With r²SCAN, we obtain for CuPd3Sr4 [Pmm2, orthorhombic] a formation energy per atom of -0.5 eV per atom.

With r²SCAN, we obtain for Al5Pt2Mg [Immm, orthorhombic] an optical dielectric constant (real part, 633 nm) of -7.4 and an ε2 at 633 nm of 21.

Calculations on YCaCsBr6 [P-31c, trigonal] with r2SCAN+rVV10 yield a compression modulus of 11 GPa.

Calculations on YMg2Cr3S8 [R-3m] with r²SCAN yield a valence-band separation Ev1 − Ev2 within the VBM spin channel of 0.03 eV.

Calculations on CuBa [R-3m, rhombohedral] with r2SCAN+rVV10 yield a barium electric field gradient (Vzz) of -3.16 ×10²¹ V/m², a (Vxx − Vyy)/Vzz at the Ba site of 0.00, an unsigned quadrupole coupling constant (QCC) of Ba of 18.0 MHz, a max. NQR freq. (Ba) of 9.00 MHz, a copper electric field gradient (Vzz) of 5.39 ×10²¹ V/m² and a (Vxx − Vyy)/Vzz at the Cu site of 0.00.

With r²SCAN, we obtain for Rh4NiMn3 [Pmmm, orthorhombic] a DOS at EF of 0.89 per eV per atom.

Calculations on SnOF2 [P2_1, monoclinic] with r²SCAN yield a G-modulus of 45.0 GPa, a Young's modulus of 115 GPa, a transverse contraction ratio of 0.28, a volumetric mass density of 5.72 g/cc, a K of 80.4 GPa and an elastic anisotropy (universal index) of 0.70. In the lab, SnOF2 (cubic) shows a density of 4.77 g/cm³.

With r²SCAN, we obtain for Al2GaCu5 [I4/mmm, tetragonal] an optical dielectric constant (real part, 633 nm) of -8.1 and an ε2 at 633 nm of 23.

Calculations on PtCs3O4 [I4/mmm, tetragonal] with r²SCAN yield a density-of-states mass of conduction electrons of 6.5 m0, a 300 K effective density of conduction-band states NC of 4.2e+20 cm^-3, an energy difference from the first conduction band to the next with the same spin of 0.00 eV, a hole effective mass mp* of 7.7 m0, an effective hole mass for density of states calculations of 5.7 m0 and a NV (300 K) of 3.4e+20 cm^-3.

With r2SCAN+rVV10, we obtain for BiY4Sb3 [Pm-3m, cubic] a mean atomic volume of 30 Å³/atom.

Calculations on Mo2O5 [Pmmn] with r2SCAN+U+rVV10 yield a density-of-states mass of conduction electrons of 2.4 m0, a 300 K effective density of conduction-band states NC of 9.6e+19 cm^-3, an energy difference from the first conduction band to the next with the same spin of 0.01 eV, a hole effective mass mp* of 3.0 m0, an effective hole mass for density of states calculations of 3.7 m0 and a NV (300 K) of 1.8e+20 cm^-3.

With r2SCAN+U, we obtain for CoAcF6 [C2/m, monoclinic] an average spin moment ms per Co site including the moments it induces of 4 Bohr magnetons.

Calculations on PuLiKO3 [P2_1/m, monoclinic] with r²SCAN yield a CBM effective mass of 14.00 m0.

With r²SCAN, we obtain for C49 HfSi2 [Cmcm, orthorhombic] a stiffness matrix element C44 of 112 GPa, a stiffness matrix element C55 of 128 GPa and a stiffness matrix element C66 of 116 GPa.

With r2SCAN+rVV10, we obtain for IrRbCl6 [R-3m, rhombohedral] an average spin moment ms per Ir site including the moments it induces of 2 Bohr magnetons.

Calculations on K5TlBr6 [C2/m] with r2SCAN+rVV10 yield a computed smallest direct gap including spin–orbit coupling (SOC) of 4.19 eV.